Computed values

| Formula | Case | Method | Remark | Result |
|---|---|---|---|---|
| an intermediate of the gas-phase oxygen transfer CoCp(CO) + N2O → CoOCp(CO) + N2 | triplet, with both the old and the new bonds | PBE0-D3(BJ)//ωB97X-D3(BJ) | not checked against measurements | enthalpy relative to the separated reactants at 298 K 54.6 kJ/mol |
| SiC adsorbed on the Rh(211) surface | - | RPBE//rev-vdW-DF2 | the same calculation in rev-vdW-DF2 missed its lab check | reaction energy to form it from the gases CH4, SiH4 and H2 0.23 eV |